Q: What does r2SCAN meta-GGA give for Yb₂SeS (#123)?
A: The average volume per atom is 23.1 Å3/atom.